Within r2SCAN+rVV10//rev-vdW-DF2, the reaction cyclo[C(CH2CH3)CHCH(O)CHCHCH]* → PhEt* + O* on Mo(111) (PhEt: ethylbenzene) (remark: the same calculation in rev-vdW-DF2 missed its lab check) is found to have an activation barrier from the adsorbed reactant of 0.32 eV.